Calculated properties

DFT-PBE gives AlO3Sc (R3c, no. 161) an elastic constant C13 of 89.77 GPa, an elastic constant C33 of 249.2 GPa, an elastic constant C44 of 95.89 GPa, a Poisson's ratio (Hill average) of 0.267, a longitudinal speed of sound in a polycrystal of 8.839 km/s and a transverse speed of sound in a polycrystal of 4.980 km/s. Measurements on AlO3Sc (Pnma) find a transverse speed of sound of 4.86 km/s (polycrystal, bulk density 4.15 g/cm3). Measurements on AlO3Sc (perovskite, Pnma) find a longitudinal speed of sound of 10.08 km/s (isotropic aggregate). DFT-PBEsol gives Ba2MnO6V (P4/mmm, no. 123) an elastic constant C13 of 109.8 GPa, an elastic constant C33 of 279.0 GPa, an elastic constant C44 of 131.2 GPa and a largest spin moment on one atom of 2.622 μB. r2SCAN+D4 gives CaMg2N2 (P-3m1, no. 164) an elastic constant C13 of 56.49 GPa, an elastic constant C33 of 189.5 GPa, an elastic constant C44 of 98.20 GPa, a Poisson's ratio (Hill average) of 0.201, a longitudinal speed of sound in a polycrystal of 8.662 km/s and a transverse speed of sound in a polycrystal of 5.297 km/s. DFT-PBEsol predicts that AlGa2P3 (I-4m2, no. 119) has an elastic constant C13 of 61.08 GPa, an elastic constant C33 of 130.3 GPa, an elastic constant C44 of 63.02 GPa, a Poisson's ratio (Hill average) of 0.253, a Vickers hardness (empirical estimate) of 7.515 GPa and a longitudinal speed of sound in a polycrystal of 6.562 km/s.